r2SCAN predicts that the hafnium zirconium niobium hydride Hf2Zr2Nb3H (I-4m2, no. 119) has a magnetic moment per atom of 0.0 μB per atom.